Calculated properties

## HfZrTi3N5 (space group R3m)
r²SCAN+SOC results
formation energy: -1.90 eV per atom

## MgAgCu2 (100) (space group #119), 3.8 Å thin film
PBEsol results
density of states within about 0.2 eV of the Fermi level: 0.408 states/eV per atom

## Ni3Al8 (space group #12), Au_Ni (next to 12 Al), 1 out of 9
LDA results
remark: doubtful: it includes the strain energy of another functional's geometry
substitution energy: 0.59 eV

## Hf5Ge3 (space group #193), Co_Ge, 1 out of 12
PBEsol results
density of states within about 0.4 eV of the Fermi level: 0.589 states/eV per atom

## Sn2GeS2Se4 (space group #12), 2D form, 1-layer
rVV10 results
ionization energy: 6.06 eV

## CaZrP2 (11-20) (space group #160), 9.4 Å thin film
HSE06 results
calculated smallest direct gap: 0.222 eV

## SrCuGe (space group #129)
r²SCAN results
lattice constant a: 4.365 Å
lattice constant c: 7.068 Å

## MgLaSc2Pd4 (space group #166), Ta_Sc, 1 out of 8
PBEsol results
substitution energy: 1.83 eV

## Sc3AlN2 (space group #194), V_N[0], 48 atoms per supercell, pure elements as reference
LDA results
remark: doubtful: it includes the strain energy of another functional's geometry
formation energy: 5.12 eV

## ThCr2Si2-type SrCo2Si2 (space group I4/mmm), (100) surface, 5.8 Å film
r²SCAN results
surface energy: 1.62 J/m²

## Au5Cu3Sn8 (space group #164), Bi_Sn (site 4 of 4), 1 out of 24
HSE06 results
remark: doubtful: it includes the strain energy of another functional's geometry
substitution energy: 0.28 eV

## Y4Ir2Pd (10-11) (space group #166), 12.3 Å thin film
r²SCAN results
mean distance to the nearest neighbour: 2.816 Å
distance between the film's outermost nuclei: 11.24 Å
shortest distance between two atoms: 2.717 Å